- diffusion of the pair of substitutional Cl and a vacancy on Al sites along the Σ11 (113)[1-10] symmetric tilt grain boundary in L12 Al3Sc: RPBE (remark: not checked against measurements) segregation energy referenced to the identical defect in bulk Al3Sc (negative values favor segregation) -0.85 eV